Calculated properties

cubic BN, titanium incorporated on the boron sublattice, charge +1 | r²SCAN (remark: such values missed their lab check, which had only other elements) | initial-state chemical shift of the B 1s binding energy with respect to the defect-free host, averaged over 11 atoms located 2.6 Å from the center of the defect 0.82 eV